OH-terminated α-cristobalite SiO₂(101) with 4.9 OH nm⁻² as single silanols, reaction O-AlMeCl* + H2O2 → O-AlCl(OOH)* + CH4 (co-reactant's ligand exchange; following O-H* + AlMe2Cl → O-AlMeCl* + CH4; the grafted Al is bonded to one O and one OH of the surface), in-plane supercell area of 1.63 nm² / HSE06-D3(BJ)//r2SCAN+rVV10 / calculated pre-reaction bandgap of the thin slab with surface states included 6.39 eV / energy of the slab's highest occupied state with respect to vacuum prior to reaction -7.99 eV / E_LUMO − E_vac of the slab before reaction -1.60 eV / calculated E_LUMO − E_HOMO of the thin slab after the step (surface states counted, any volatile product removed) 7.00 eV / E_HOMO − E_vac of the slab after the reaction step with any gaseous product removed -8.57 eV / E_LUMO − E_vac of the slab after reaction, with any gaseous byproduct removed -1.57 eV